Simulation summary

Within r2SCAN, IrPt₃Si₄ (iridium platinum silicide) (Pm) (+1.2% biaxial strain in the (010) plane) is found to have an atomic volume of 15 Å³ per atom. Within optB88-vdW, TiTa₂W₃ intermetallic (P2/m) (+1.2% biaxial strain in the (100) plane) is found to have an atomic volume of 17 Å³ per atom.